According to HISS, ScNbMoGa (P4mm, tetragonal) (remark: without LO-TO splitting) has a highest zone-center phonon frequency of 293 cm-1. At the PBEsol+D3(BJ) level, Rb₄Na₂AsP (P6̄m2, hexagonal) (remark: doubtful: it includes the strain energy of another functional's geometry) shows a formation energy of -0.41 eV/atom.